compound; functional; remark; N-Si distance in the transition state (breaking bond) [Å]; N-H distance in the transition state (forming bond) [Å]; magnitude of the transition state's imaginary frequency (rigid slab) [cm-1]; net Bader charge on the adsorbate in the transition state [e]; zero-point correction to the forward barrier [eV]
the reaction SiN(CH3)2* + H* → HN(CH3)2* + Si* on Si/Ti-terminated Ti5Si3(0001); rev-vdW-DF2; "the program warned about an electronic state; the saddle is only one stage's, and another may be higher; a much lower path may exist; DFT didn't follow the whole path"; 1.94; 1.37; 1105; -0.66; -0.05